Simulation summary

| Compound | System | Method | Remark | Highest phonon wavenumber at q = 0 (without LO–TO splitting) [cm-1] |
|---|---|---|---|---|
| alpha-KrF2 | at 2 gigapascals | rVV10 | without LO-TO splitting | 471 |